[DFT-LDA] Sc2Ge2S5 [P-3m1]: ΔE_f = -1.3 eV atom⁻¹
[SevenNet-0 (machine-learned potential)] ordered AlP0.5Sb0.5 [P4/mmm]: ΔE_f = -0.1 eV atom⁻¹
[DFT-LDA] LaBi3O8 [Cm] (remark: doubtful: it includes the strain energy of another functional's geometry): ΔE_f = -1.5 eV atom⁻¹
[DFT (PBE)] LaZr3Si4 [Pm]: ΔE_f = -0.8 eV atom⁻¹
[DFT (PBE)] Pb3Ta2O8 [C2] (remark: doubtful: it includes the strain energy of another functional's geometry): ΔE_f = -2.0 eV atom⁻¹
[SevenNet-l3i5 (machine-learned potential)] Mg2GeSiO6 [R3]: ΔE_f = -2.4 eV atom⁻¹
[DFT (PBEsol)] ordered Sc0.75In0.25N [C2/m], C2/m-type order, 38% pairs of dissimilar atoms: ΔE_f = -1.7 eV atom⁻¹
[LAK] ZrSn2Se6 [C2/m] (remark: doubtful: it includes the strain energy of another functional's geometry): ΔE_f = -0.7 eV atom⁻¹
[PET-OMat-S (machine-learned potential)] AuFeTe2 [P-3m1]: ΔE_f = 0.1 eV atom⁻¹
[optB88-vdW] BiSbSeTe2 [R3m]: ΔE_f = -0.3 eV atom⁻¹
[r2SCAN meta-GGA] ordered Si0.375Ge0.625 [Cm] (remark: doubtful: it includes the strain energy of another functional's geometry): ΔE_f = 0.0 eV atom⁻¹
[DFT (PBEsol)] Fe2MnNi2 [I4mm] (remark: doubtful): ΔE_f = 0.0 eV atom⁻¹
[PET-MAD-S 1.6 (machine-learned potential)] NbSnS3Se [P3m1] (remark: doubtful: it includes the strain energy of another functional's geometry): ΔE_f = -0.8 eV atom⁻¹
[DFT-LDA] ordered W0.5Mo0.5Te2 [Pmma] (remark: doubtful: it includes the strain energy of another functional's geometry): ΔE_f = -0.1 eV atom⁻¹
[r2SCAN meta-GGA] ZrFe6Si6 [P6/mmm] (remark: not the ground state; doubtful: it includes the strain energy of another functional's geometry): ΔE_f = -0.4 eV atom⁻¹
[DFT (PBE)] TaGa3 [I4/mmm]: ΔE_f = -0.2 eV atom⁻¹